Relaxed structures from a DFT study of S on O's site in HfZrO4 (Pc)

They can include metastable forms and reference structures, such as a clean host or a free molecule. Learned potentials proposed many of the starting structures, and made any amorphous part.

A periodic cell (Hf24O95SZr24, charge +4), relaxed in HSE06:
144
Lattice="-5.2731 -10.1022 5.0861 -5.25 5.0511 -10.1482 5.2808 -5.0511 -10.1641" pbc="T T T"
Zr -0.097 -1.121 -17.866
O -1.307 0.144 -16.463
O -1.524 -4.688 -16.401
S -2.292 -3.371 -15.918
O -1.026 -2.394 -15.865
Hf -2.456 -6.349 -15.098
Hf 0.415 -3.969 -15.067
Hf -2.417 -0.796 -14.981
O -3.861 -5.238 -13.987
O -1.146 -4.884 -13.949
O -1.177 0.322 -13.911
O -3.825 -0.043 -13.835
O -4.452 -2.78 -13.605
O -4.517 -7.926 -13.44
O -1.905 -7.256 -13.404
O 0.77 -2.856 -13.377
O -1.887 -2.075 -13.392
Zr -2.784 -8.957 -12.678
Zr -5.417 -6.282 -12.654
Zr -2.77 -3.836 -12.711
Zr -0.122 -6.241 -12.639
Zr 2.556 -3.844 -12.631
Zr -0.119 -1.163 -12.612
Zr -2.779 1.327 -12.548
O -4.016 -5.225 -11.453
O -4.032 -10.314 -11.416
O -1.417 -9.928 -11.416
O 1.255 -5.252 -11.392
O -1.396 -4.847 -11.417
O 3.89 -4.848 -11.397
O -4.055 -0.151 -11.36
O -1.407 0.188 -11.392
O -3.368 -2.826 -10.967
O -3.327 -7.904 -10.899
O -5.97 -7.242 -10.858
O -0.713 -7.24 -10.899
O 1.933 -2.873 -10.856
O -5.984 -2.238 -10.924
O -0.695 -2.184 -10.852
O -3.371 2.237 -10.807
Hf 0.113 -8.964 -10.238
Hf -2.438 -6.206 -10.154
Hf 2.817 -6.222 -10.161
Hf -5.077 -3.916 -10.188
Hf -2.44 -11.266 -10.125
Hf -5.01 -8.88 -10.145
Hf 0.188 -3.874 -10.13
Hf -2.459 -1.173 -10.145
Hf -5.098 1.192 -10.126
O -3.842 -10.274 -8.869
O -1.21 -9.901 -8.878
O -3.816 -5.209 -8.91
O -6.451 -4.855 -8.894
O -1.192 -4.866 -8.887
O 4.07 -4.851 -8.898
O -3.831 -0.173 -8.856
O -6.47 0.139 -8.897
O -1.21 0.197 -8.876
O 1.442 -5.238 -8.85
O -4.527 -7.883 -8.353
O 0.7 -7.911 -8.43
O 3.382 -7.212 -8.379
O -4.525 -2.867 -8.403
O -7.166 -2.177 -8.364
O -1.925 -2.188 -8.356
O -1.899 -12.269 -8.335
O -7.2 -7.161 -8.297
O -1.906 -7.213 -8.35
O 0.722 -2.886 -8.313
O -4.591 2.177 -8.295
Zr 2.392 -8.942 -8.084
Zr -5.354 -1.275 -7.661
Zr -0.161 -11.279 -7.61
Zr -2.785 -8.889 -7.599
Zr -5.401 -6.202 -7.611
Zr -0.152 -6.223 -7.62
Zr -8.049 -3.866 -7.633
Zr -2.752 -3.887 -7.61
Zr 2.483 -3.874 -7.595
Zr -0.166 -1.176 -7.625
Zr -2.789 1.192 -7.608
O 1.229 -9.964 -6.428
O -4.024 -5.217 -6.352
O -4.048 -10.266 -6.306
O -1.457 -9.946 -6.317
O -9.278 -5.206 -6.326
O -1.372 -4.882 -6.334
O -6.641 -4.8 -6.328
O -4.064 -0.194 -6.313
O -1.432 0.181 -6.324
O 1.284 -5.333 -6.247
O -0.622 -7.292 -5.852
O -0.702 -12.257 -5.791
O -3.337 -7.896 -5.794
O -6.005 -7.238 -5.819
O 1.952 -2.929 -5.756
O -8.646 -2.805 -5.827
O -3.37 -2.841 -5.833
O -0.714 -2.201 -5.803
O -5.993 -2.092 -5.804
O -3.435 2.242 -5.782
Hf 0.173 -13.958 -5.097
Hf -5.097 -8.907 -5.055
Hf -7.684 -6.178 -5.071
Hf -2.434 -6.232 -5.065
Hf -5.063 -3.858 -5.072
Hf -2.415 -1.218 -5.066
Hf -2.493 -11.297 -5.047
Hf 0.002 -9.004 -5.008
Hf 0.17 -3.848 -5.043
O -3.814 -5.212 -3.85
O -3.857 -10.29 -3.792
O -1.246 -9.966 -3.774
O -9.123 -5.238 -3.806
O -6.47 -4.858 -3.799
O -1.177 -4.897 -3.797
O -3.766 -0.18 -3.756
O -1.194 0.179 -3.789
O -1.927 -12.313 -3.25
O -4.555 -7.913 -3.275
O -1.88 -7.286 -3.307
O -7.217 -7.222 -3.269
O 0.703 -2.81 -3.262
O -1.921 -2.197 -3.266
O -4.551 -2.856 -3.249
Zr -2.818 -8.937 -2.52
Zr -5.436 -6.258 -2.539
Zr -0.14 -6.237 -2.51
Zr -2.777 -3.887 -2.529
Zr -0.149 -1.161 -2.52
O -1.421 -9.936 -1.263
O -4.069 -5.237 -1.328
O -1.425 -4.898 -1.266
O -4.063 -10.314 -1.248
O -3.389 -7.935 -0.745
O -6.03 -7.258 -0.729
O -0.734 -2.181 -0.723
O -3.323 -2.941 -0.607
Hf -2.457 -6.304 -0.06
Hf -2.475 -11.276 0.016
Hf -5.118 -8.936 0.019
O -3.942 -5.358 1.141
O -3.837 -10.26 1.264
O -4.579 -7.922 1.83

A periodic cell (Hf24O95SZr24, charge +2), relaxed in HSE06:
144
Lattice="-5.2731 -10.1022 5.0861 -5.25 5.0511 -10.1482 5.2808 -5.0511 -10.1641" pbc="T T T"
Zr -0.103 -1.128 -17.856
O -1.325 -4.935 -16.592
O -1.307 0.214 -16.502
S -2.586 -2.948 -15.762
O -1.006 -2.367 -15.806
Hf -2.423 -6.21 -15.249
Hf 0.288 -4.012 -15.2
Hf -2.442 -0.701 -15.048
O -3.868 -5.272 -13.977
O -1.186 -4.878 -13.972
O -1.13 0.333 -13.899
O -3.851 -0.034 -13.846
O -4.55 -2.869 -13.468
O -4.556 -7.955 -13.397
O -1.922 -7.232 -13.448
O 0.706 -2.883 -13.434
O -1.949 -2.005 -13.288
Zr -2.758 -8.91 -12.693
Zr -0.154 -6.254 -12.676
Zr 2.49 -3.866 -12.683
Zr -2.782 -3.816 -12.73
Zr -5.397 -6.27 -12.647
Zr -0.135 -1.193 -12.648
Zr -2.769 1.313 -12.554
O -4.038 -10.32 -11.41
O -1.411 -9.919 -11.407
O -4.012 -5.221 -11.436
O 1.233 -5.249 -11.415
O -1.4 -4.845 -11.429
O 3.862 -4.847 -11.417
O -4.052 -0.153 -11.37
O -1.405 0.203 -11.38
O -3.314 -7.897 -10.895
O -0.706 -7.244 -10.892
O 1.916 -2.872 -10.89
O -3.351 -2.84 -10.915
O -5.98 -2.218 -10.9
O -5.951 -7.218 -10.834
O -0.686 -2.177 -10.836
O -3.358 2.234 -10.813
Hf 0.168 -8.942 -10.176
Hf -2.424 -6.2 -10.153
Hf 2.815 -6.237 -10.165
Hf -5.063 -3.892 -10.162
Hf -2.453 -1.175 -10.152
Hf -2.452 -11.281 -10.141
Hf -4.998 -8.878 -10.147
Hf 0.179 -3.885 -10.149
Hf -5.091 1.195 -10.14
O -6.452 0.128 -8.954
O -3.819 -10.269 -8.878
O -1.19 -9.924 -8.873
O -3.804 -5.229 -8.899
O 1.449 -5.243 -8.867
O -6.447 -4.857 -8.888
O -1.177 -4.881 -8.887
O 4.072 -4.871 -8.911
O -3.824 -0.166 -8.868
O -1.203 0.197 -8.879
O 0.779 -7.941 -8.365
O 3.403 -7.259 -8.394
O -4.532 -2.896 -8.358
O -7.181 -2.183 -8.366
O -1.93 -12.282 -8.336
O -4.504 -7.879 -8.347
O -7.197 -7.166 -8.292
O -1.869 -7.238 -8.347
O 0.725 -2.874 -8.337
O -1.921 -2.182 -8.346
O -4.577 2.179 -8.308
Zr 2.539 -9.036 -7.874
Zr -0.157 -11.293 -7.608
Zr -2.777 -8.905 -7.603
Zr -0.118 -6.259 -7.613
Zr -5.398 -6.206 -7.612
Zr -8.044 -3.853 -7.611
Zr -2.76 -3.883 -7.606
Zr 2.472 -3.852 -7.62
Zr -5.384 -1.225 -7.625
Zr -0.161 -1.17 -7.635
Zr -2.778 1.188 -7.614
O 1.218 -10.131 -6.384
O -4.049 -10.272 -6.321
O -1.449 -9.945 -6.312
O -9.292 -5.204 -6.32
O -4.024 -5.24 -6.344
O 1.243 -5.217 -6.283
O -1.382 -4.903 -6.338
O -6.655 -4.836 -6.331
O -3.982 -0.241 -6.332
O -1.403 0.194 -6.335
O -0.717 -12.266 -5.782
O -3.317 -7.909 -5.787
O -0.573 -7.298 -5.808
O -5.992 -7.242 -5.811
O -3.327 -2.884 -5.794
O -8.637 -2.799 -5.814
O -5.966 -2.197 -5.792
O -0.708 -2.184 -5.819
O -3.458 2.218 -5.799
O 1.965 -2.906 -5.745
Hf 0.178 -13.948 -5.089
Hf -2.501 -11.307 -5.064
Hf -5.091 -8.914 -5.064
Hf -7.687 -6.182 -5.061
Hf -2.431 -6.231 -5.063
Hf -5.066 -3.876 -5.072
Hf -2.428 -1.202 -5.08
Hf 0.027 -9.049 -4.992
Hf 0.148 -3.825 -5.044
O -3.855 -10.289 -3.799
O -1.255 -9.968 -3.777
O -9.11 -5.234 -3.8
O -3.813 -5.242 -3.825
O -6.462 -4.869 -3.798
O -1.186 -4.889 -3.809
O -3.833 -0.203 -3.801
O -1.218 0.182 -3.808
O -1.931 -12.299 -3.256
O -4.567 -7.922 -3.264
O -1.908 -7.265 -3.285
O -7.207 -7.222 -3.262
O -4.565 -2.879 -3.253
O 0.702 -2.797 -3.254
O -1.922 -2.191 -3.278
Zr -2.817 -8.931 -2.52
Zr -5.431 -6.247 -2.524
Zr -0.155 -6.235 -2.509
Zr -2.791 -3.872 -2.539
Zr -0.163 -1.146 -2.523
O -4.052 -10.312 -1.252
O -1.417 -9.923 -1.262
O -4.065 -5.238 -1.288
O -1.428 -4.888 -1.287
O -3.389 -7.929 -0.743
O -6.03 -7.261 -0.722
O -3.345 -2.894 -0.696
O -0.727 -2.18 -0.735
Hf -2.461 -6.28 -0.056
Hf -2.462 -11.262 0.021
Hf -5.111 -8.939 0.012
O -3.878 -5.321 1.199
O -3.838 -10.252 1.269
O -4.589 -7.926 1.823

A periodic cell (Hf24O95SZr24, charge +3, net moment 1 μB), relaxed in HSE06:
144
Lattice="-5.2731 -10.1022 5.0861 -5.25 5.0511 -10.1482 5.2808 -5.0511 -10.1641" pbc="T T T"
Zr -0.089 -1.06 -17.992
O -1.304 -4.829 -16.513
O -1.382 0.095 -16.483
O -2.596 -2.637 -16.097
S -0.996 -2.554 -16.112
Hf -2.415 -6.21 -15.2
Hf 0.428 -4.214 -15.039
Hf -2.576 -0.827 -14.981
O -3.813 -5.197 -13.961
O -1.15 -4.914 -13.916
O -1.206 0.271 -13.935
O -3.886 -0.02 -13.799
O -4.442 -2.755 -13.593
O -4.545 -7.919 -13.428
O -1.923 -7.239 -13.429
O 0.747 -2.925 -13.386
O -1.904 -2.118 -13.445
Zr -2.759 -8.91 -12.677
Zr -2.764 -3.847 -12.669
Zr -0.139 -1.203 -12.662
Zr -5.413 -6.274 -12.642
Zr -0.143 -6.307 -12.589
Zr 2.534 -3.832 -12.624
Zr -2.769 1.331 -12.553
O -4.068 -10.326 -11.447
O -1.421 -9.925 -11.401
O -4.041 -5.219 -11.419
O 1.211 -5.22 -11.368
O -1.427 -4.88 -11.39
O 3.878 -4.843 -11.417
O -1.409 0.174 -11.407
O -4.062 -0.145 -11.344
O -3.354 -7.912 -10.891
O -5.99 -7.269 -10.873
O -0.741 -7.269 -10.855
O 1.925 -2.857 -10.854
O -3.381 -2.817 -10.944
O -5.997 -2.219 -10.898
O -0.728 -2.206 -10.892
O -3.368 2.256 -10.835
Hf 0.167 -8.954 -10.162
Hf -5.052 -8.923 -10.155
Hf 2.791 -6.216 -10.183
Hf -2.463 -11.297 -10.146
Hf -2.464 -6.225 -10.124
Hf -5.084 -3.888 -10.148
Hf 0.167 -3.869 -10.122
Hf -2.47 -1.159 -10.14
Hf -5.106 1.216 -10.129
O -3.855 -10.301 -8.893
O -1.203 -9.926 -8.876
O -3.822 -5.218 -8.886
O -6.45 -4.854 -8.881
O -1.197 -4.876 -8.873
O 4.05 -4.795 -8.942
O -6.471 0.169 -8.901
O -1.211 0.202 -8.895
O 1.44 -5.239 -8.833
O -3.837 -0.149 -8.84
O 3.397 -7.247 -8.484
O -4.535 -7.906 -8.367
O -4.531 -2.866 -8.359
O -1.919 -2.182 -8.363
O -4.536 2.228 -8.368
O -1.912 -12.272 -8.339
O 0.771 -7.926 -8.349
O -7.186 -7.17 -8.311
O -1.9 -7.239 -8.334
O 0.718 -2.865 -8.335
O -7.163 -2.162 -8.349
Zr 2.507 -8.973 -7.811
Zr -0.148 -11.266 -7.601
Zr -2.794 -8.917 -7.609
Zr -5.396 -6.214 -7.614
Zr -0.147 -6.236 -7.608
Zr -2.763 -3.875 -7.596
Zr -8.039 -3.846 -7.619
Zr 2.463 -3.847 -7.592
Zr -5.381 -1.212 -7.624
Zr -0.155 -1.152 -7.646
Zr -2.779 1.202 -7.601
O 1.266 -10.054 -6.352
O -4.055 -10.285 -6.332
O -1.439 -9.925 -6.318
O -9.28 -5.177 -6.336
O -4.035 -5.245 -6.337
O -1.406 -4.893 -6.327
O -6.648 -4.818 -6.328
O -3.924 -0.307 -6.303
O -1.383 0.198 -6.342
O 1.188 -5.236 -6.241
O -0.698 -2.195 -5.853
O -0.716 -12.246 -5.804
O -3.334 -7.912 -5.803
O -6.006 -7.254 -5.828
O -0.608 -7.282 -5.823
O -3.319 -2.905 -5.775
O 1.939 -2.907 -5.754
O -8.63 -2.756 -5.832
O -5.955 -2.142 -5.775
O -3.502 2.184 -5.772
Hf 0.197 -13.91 -5.115
Hf -2.487 -11.282 -5.054
Hf -5.089 -8.914 -5.072
Hf -7.674 -6.176 -5.069
Hf -2.439 -6.237 -5.064
Hf -5.065 -3.873 -5.069
Hf -2.364 -1.24 -5.081
Hf 0.057 -8.993 -4.999
Hf 0.128 -3.823 -5.028
O -3.848 -10.273 -3.805
O -1.214 -9.952 -3.778
O -9.081 -5.175 -3.844
O -3.816 -5.247 -3.815
O -6.452 -4.873 -3.794
O -1.194 -4.907 -3.794
O -1.188 0.175 -3.807
O -3.729 -0.306 -3.684
O -4.562 -7.916 -3.275
O -1.882 -7.286 -3.293
O -7.204 -7.219 -3.264
O 0.728 -2.776 -3.275
O -1.87 -2.242 -3.304
O -1.945 -12.28 -3.245
O -4.575 -2.896 -3.244
Zr -2.812 -8.924 -2.513
Zr -5.429 -6.248 -2.522
Zr -0.166 -6.234 -2.491
Zr -2.795 -3.876 -2.537
Zr -0.145 -1.144 -2.521
O -4.049 -10.307 -1.255
O -1.424 -9.927 -1.251
O -4.07 -5.243 -1.261
O -1.441 -4.879 -1.26
O -3.391 -7.908 -0.745
O -6.058 -7.272 -0.73
O -3.39 -2.85 -0.741
O -0.734 -2.163 -0.746
Hf -2.477 -11.271 0.016
Hf -5.105 -8.932 0.011
Hf -2.467 -6.261 -0.028
O -3.861 -5.272 1.236
O -3.826 -10.235 1.263
O -4.575 -7.892 1.814

A periodic cell (Hf24O95SZr24, charge +1, net moment 1 μB), relaxed in HSE06:
144
Lattice="-5.2731 -10.1022 5.0861 -5.25 5.0511 -10.1482 5.2808 -5.0511 -10.1641" pbc="T T T"
Zr -0.1 -1.062 -18.005
O -1.333 -4.877 -16.466
O -1.426 0.212 -16.542
O -3.218 -2.781 -15.949
S -0.554 -2.176 -15.824
Hf -2.424 -6.228 -15.209
Hf -2.609 -0.986 -15.165
Hf 0.344 -4.253 -15.115
O -3.786 -5.2 -13.955
O -1.244 0.237 -13.976
O -1.146 -4.944 -13.903
O -3.891 -0.113 -13.892
O -4.548 -7.905 -13.444
O -1.915 -7.252 -13.409
O 0.718 -2.963 -13.352
O -4.545 -2.845 -13.421
O -1.99 -2.112 -13.338
Zr -2.763 -8.914 -12.682
Zr -5.401 -6.224 -12.686
Zr -2.765 -3.844 -12.65
Zr 2.512 -3.834 -12.658
Zr -0.176 -1.217 -12.722
Zr -0.136 -6.308 -12.593
Zr -2.772 1.241 -12.645
O -4.059 -10.308 -11.469
O -1.408 -9.925 -11.418
O -4.038 -5.23 -11.407
O 1.224 -5.226 -11.383
O -1.415 -4.884 -11.384
O 3.872 -4.862 -11.446
O -4.037 -0.167 -11.385
O -1.39 0.187 -11.425
O -3.352 -7.923 -10.882
O -5.974 -7.234 -10.878
O -3.351 -2.857 -10.854
O -5.976 -2.179 -10.851
O -0.712 -2.19 -10.882
O -3.342 2.218 -10.873
O -0.728 -7.264 -10.838
O 1.949 -2.862 -10.847
Hf -2.44 -11.301 -10.154
Hf -5.099 -8.93 -10.172
Hf 2.796 -6.204 -10.175
Hf -2.45 -1.163 -10.155
Hf 0.2 -8.943 -10.139
Hf -2.469 -6.231 -10.128
Hf -5.081 -3.875 -10.145
Hf 0.178 -3.862 -10.141
Hf -5.08 1.196 -10.134
O 4.043 -4.779 -8.974
O -3.858 -10.308 -8.92
O -1.2 -9.929 -8.9
O -3.828 -5.228 -8.879
O 1.436 -5.228 -8.859
O -6.454 -4.86 -8.885
O -1.197 -4.87 -8.873
O -3.832 -0.157 -8.868
O -6.459 0.203 -8.861
O -1.201 0.198 -8.906
O -4.558 -7.927 -8.366
O 3.374 -7.198 -8.376
O 0.699 -2.851 -8.353
O -4.519 2.23 -8.373
O -1.916 -12.266 -8.339
O 0.737 -7.92 -8.335
O -7.192 -7.194 -8.325
O -1.921 -7.235 -8.326
O -4.553 -2.88 -8.324
O -7.176 -2.167 -8.337
O -1.927 -2.166 -8.344
Zr -0.131 -11.257 -7.615
Zr -2.799 -8.935 -7.627
Zr 2.515 -8.893 -7.617
Zr -5.404 -6.23 -7.617
Zr -0.158 -6.232 -7.61
Zr -8.038 -3.866 -7.622
Zr -2.773 -3.863 -7.601
Zr 2.465 -3.815 -7.624
Zr -5.416 -1.201 -7.624
Zr -0.145 -1.148 -7.646
Zr -2.768 1.194 -7.611
O -4.042 -10.3 -6.365
O -1.397 -9.896 -6.353
O -9.287 -5.203 -6.351
O -1.37 0.197 -6.355
O 1.258 -10.231 -6.339
O -4.039 -5.25 -6.336
O 1.173 -5.185 -6.31
O -1.418 -4.872 -6.33
O -6.657 -4.848 -6.339
O -3.935 -0.32 -6.339
O -0.71 -12.258 -5.823
O -3.34 -7.92 -5.812
O -5.982 -7.244 -5.81
O -0.676 -7.23 -5.784
O -3.309 -2.91 -5.753
O 1.915 -2.859 -5.781
O -8.6 -2.821 -5.817
O -5.948 -2.174 -5.767
O -0.694 -2.184 -5.84
O -3.337 2.105 -5.728
Hf 0.199 -13.916 -5.13
Hf -2.451 -11.251 -5.085
Hf -5.078 -8.929 -5.094
Hf 0.199 -8.911 -5.059
Hf -7.684 -6.212 -5.082
Hf -2.453 -6.234 -5.073
Hf -5.071 -3.883 -5.069
Hf -2.369 -1.226 -5.083
Hf 0.135 -3.836 -5.047
O -9.083 -5.18 -3.859
O -3.833 -10.267 -3.828
O -1.178 -9.908 -3.828
O -3.832 -5.248 -3.804
O -6.456 -4.881 -3.806
O -1.216 -4.878 -3.797
O -1.177 0.172 -3.822
O -3.746 -0.302 -3.722
O -1.94 -12.237 -3.259
O -4.568 -7.924 -3.275
O -7.198 -7.22 -3.256
O -1.931 -7.23 -3.259
O 0.712 -2.83 -3.266
O -1.88 -2.223 -3.281
O -4.573 -2.906 -3.236
Zr -2.791 -8.911 -2.535
Zr -5.416 -6.24 -2.529
Zr -0.178 -6.23 -2.502
Zr -2.793 -3.877 -2.537
Zr -0.147 -1.162 -2.526
O -4.035 -10.285 -1.273
O -1.41 -9.903 -1.27
O -4.049 -5.237 -1.246
O -1.425 -4.854 -1.244
O -3.357 -7.899 -0.729
O -5.998 -7.246 -0.718
O -3.375 -2.835 -0.738
O -0.718 -2.155 -0.694
Hf -2.459 -11.27 -0.004
Hf -5.084 -8.926 0.002
Hf -2.466 -6.223 0.009
O -3.829 -10.26 1.255
O -3.83 -5.215 1.281
O -4.565 -7.902 1.811

A periodic cell (Hf24O95SZr24), relaxed in HSE06:
144
Lattice="-5.2731 -10.1022 5.0861 -5.25 5.0511 -10.1482 5.2808 -5.0511 -10.1641" pbc="T T T"
Zr -0.106 -1.179 -17.753
O -1.344 -4.905 -16.581
O -1.302 0.311 -16.503
O -0.586 -2.05 -15.889
S -3.105 -3.02 -15.647
Hf -2.457 -6.191 -15.259
Hf 0.193 -3.841 -15.254
Hf -2.306 -0.865 -15.132
O -3.914 -5.329 -13.962
O -1.205 -4.854 -14.001
O -3.79 -0.114 -13.92
O -1.113 0.296 -13.906
O -4.57 -7.968 -13.373
O -1.924 -7.212 -13.446
O 0.7 -2.881 -13.417
O -4.66 -2.947 -13.31
O -1.916 -2.036 -13.265
Zr -2.817 -3.821 -12.776
Zr -2.756 -8.908 -12.701
Zr -5.403 -6.257 -12.652
Zr -0.157 -6.217 -12.717
Zr 2.481 -3.885 -12.703
Zr -0.12 -1.19 -12.648
Zr -2.768 1.244 -12.617
O -1.398 -4.826 -11.453
O -3.974 -10.268 -11.417
O -1.382 -9.906 -11.417
O 1.234 -5.253 -11.43
O -4.006 -5.224 -11.428
O 3.859 -4.871 -11.421
O -4.041 -0.166 -11.399
O -1.401 0.205 -11.382
O -3.307 -7.881 -10.887
O -0.697 -7.225 -10.901
O -3.333 -2.852 -10.888
O 1.911 -2.882 -10.893
O -5.972 -2.189 -10.856
O -5.936 -7.192 -10.805
O -0.669 -2.161 -10.811
O -3.346 2.21 -10.842
Hf -2.44 -11.271 -10.152
Hf -4.994 -8.875 -10.151
Hf 0.176 -8.926 -10.176
Hf -2.42 -6.186 -10.174
Hf 2.826 -6.24 -10.154
Hf -5.058 -3.879 -10.165
Hf 0.178 -3.892 -10.164
Hf -2.442 -1.185 -10.155
Hf -5.078 1.181 -10.144
O -3.801 -10.261 -8.875
O -1.186 -9.921 -8.879
O -3.807 -5.227 -8.894
O 1.437 -5.249 -8.889
O -6.447 -4.854 -8.875
O -1.179 -4.88 -8.891
O 4.066 -4.898 -8.892
O -3.821 -0.182 -8.882
O -6.451 0.146 -8.931
O -1.201 0.187 -8.869
O 0.742 -7.94 -8.359
O 3.375 -7.267 -8.363
O -1.887 -7.233 -8.361
O -1.944 -12.295 -8.346
O -4.514 -7.885 -8.334
O -7.196 -7.189 -8.298
O -4.544 -2.89 -8.346
O 0.716 -2.882 -8.344
O -7.199 -2.174 -8.338
O -1.925 -2.182 -8.335
O -4.558 2.17 -8.32
Zr 2.521 -9.011 -7.775
Zr -0.17 -11.316 -7.623
Zr -2.779 -8.895 -7.602
Zr -0.13 -6.262 -7.604
Zr -5.408 -6.213 -7.607
Zr -8.045 -3.855 -7.591
Zr -2.772 -3.875 -7.608
Zr 2.47 -3.871 -7.63
Zr -5.391 -1.2 -7.611
Zr -0.158 -1.188 -7.617
Zr -2.774 1.18 -7.609
O 1.182 -10.325 -6.389
O -4.046 -10.273 -6.313
O -1.461 -9.968 -6.325
O -9.306 -5.23 -6.32
O -4.031 -5.229 -6.34
O 1.271 -5.23 -6.319
O -6.665 -4.854 -6.326
O -1.383 -4.887 -6.343
O -4.027 -0.181 -6.339
O -1.4 0.18 -6.332
O -0.736 -12.305 -5.78
O -3.351 -7.908 -5.784
O -0.727 -7.298 -5.816
O -5.983 -7.236 -5.795
O -8.62 -2.857 -5.769
O -3.345 -2.858 -5.803
O 1.942 -2.864 -5.782
O -5.986 -2.193 -5.798
O -0.715 -2.197 -5.799
O -3.327 2.184 -5.789
Hf 0.175 -13.977 -5.061
Hf -2.502 -11.322 -5.055
Hf -5.098 -8.921 -5.058
Hf -7.706 -6.205 -5.058
Hf -2.446 -6.228 -5.067
Hf -5.081 -3.861 -5.071
Hf 0.188 -3.858 -5.063
Hf -2.457 -1.174 -5.076
Hf -0.005 -9.046 -5.043
O -3.865 -10.298 -3.793
O -1.288 -9.972 -3.762
O -9.09 -5.234 -3.795
O -3.825 -5.224 -3.818
O -6.46 -4.865 -3.801
O -1.18 -4.887 -3.818
O -3.85 -0.17 -3.823
O -1.21 0.177 -3.808
O -1.933 -12.308 -3.254
O -4.572 -7.926 -3.254
O -7.197 -7.223 -3.256
O -1.949 -7.237 -3.265
O -4.565 -2.863 -3.264
O 0.7 -2.845 -3.259
O -1.936 -2.178 -3.271
Zr -2.814 -8.93 -2.52
Zr -5.421 -6.234 -2.527
Zr -0.155 -6.243 -2.515
Zr -2.788 -3.866 -2.536
Zr -0.161 -1.169 -2.528
O -4.048 -5.233 -1.284
O -1.42 -4.878 -1.283
O -4.052 -10.297 -1.25
O -1.415 -9.911 -1.25
O -3.367 -7.927 -0.72
O -5.981 -7.236 -0.709
O -3.343 -2.885 -0.703
O -0.724 -2.198 -0.734
Hf -2.455 -11.264 0.023
Hf -5.102 -8.934 0.012
Hf -2.46 -6.256 -0.031
O -3.864 -5.284 1.211
O -3.838 -10.268 1.277
O -4.584 -7.94 1.825
